compound, case, functional, remark, result
amorphous HfO2 with 6.7 F per nm², "reaction [C4H9S]* + MoCl5 → Cl* + [C4H9S]MoCl4 at a full inhibitor layer of butanethiol (bound by BuSH + F* → C4H9S* + HF; 4.2 per nm²), less one molecule per cell,, 1.19 nm² cell, gas at 10 Pa", transition-state theory on rev-vdW-DF2//r2SCAN+rVV10, "not checked against measurements; from a constrained structure, not a true saddle; one patch of a glass that a learned potential made; the slab has a lower form; the top may be a constrained point on the way into the layer; with estimated vibrations", k_B T² d ln k/dT for the reaction from the adsorbed state at 400 °C 0.54 eV; log10 of the rate constant from the adsorbed state in s⁻¹ at 400 °C 9.2; log10 of the rate constant of the reverse reaction in s⁻¹ at 400 °C 7.9; decadic logarithm of the reaction probability per incident molecule at 400 °C -3.3
"amorphous Si2N2O surface terminated with 1.7 NH2, 3.4 OH and 3.4 NH groups per nm²", "reaction N-H* + Ru(PhEt)(Et-chd) → N-Ru(PhEt)(Et-chd·H)* (Ru(PhEt)(Et-chd) = (1-ethyl-1,4-cyclohexadiene)(ethylbenzene)ruthenium), 1.18 nm² cell", ωB97M-V//r2SCAN+rVV10, r2SCAN+rVV10 missed its lab check on barriers; a lower path may exist; its edge-sharing tetrahedra may be unusually reactive; one patch of a glass that a learned potential made; the slab has a lower form, "activation barrier from the adsorbed state 1.84 eV; transition-state level, with the zero of energy at the separated reactants 0.72 eV"
a-Si3N4 surface bearing 4.3 NH2 groups and 4.3 NH groups per nm², "reaction Ru(tmm)(CO)3 → Ru(tmm)(CO)2* + CO (Ru(tmm)(CO)3 = tricarbonyl(trimethylenemethane)ruthenium) at a full inhibitor layer of pinacolborane (bound by HBpin + H* → BC6H12O2* + H2; 1.7 per nm²), 1.16 nm² cell, gas at 10 Pa", transition-state theory on HSE06-D3(BJ)//r2SCAN+rVV10, "not checked against measurements; a spectator ligand has slipped on or left its metal; from a constrained structure, not a true saddle; its edge-sharing tetrahedra may be unusually reactive; one patch of a glass that a learned potential made; the constraint may raise the top; the slab has a lower form; with estimated vibrations", "log10 of the site-normalised net rate (s⁻¹) at 150 °C, parallel reactions not considered -28.5; log10 of the site-normalised net rate (s⁻¹) at 250 °C, parallel reactions not considered -23.1; log10 of the site-normalised net rate (s⁻¹) at 350 °C, parallel reactions not considered -19.4"
hydroxylated wz-ZnO(0001) slab with a bridging OH surface density of 5.6 nm⁻², "reaction Ru(tmm)(CO)3 → RuC7H6O3* (in which the surface's O-H bond parts; Ru(tmm)(CO)3 = tricarbonyl(trimethylenemethane)ruthenium) at a full inhibitor layer of (dimethylamino)trimethylsilane (bound by SiMe3(NMe2) + H* → SiC3H9* + C2H7N; 2.8 per nm²), 1.44 nm² cell", r2SCAN+rVV10, the polar slab has an unscreened field, Bader net atomic charge of the reacting O at the saddle point -1.14 e; Bader net atomic charge of the reacting H at the saddle point 0.59 e; Bader net atomic charge of the reacting C at the saddle point 1.06 e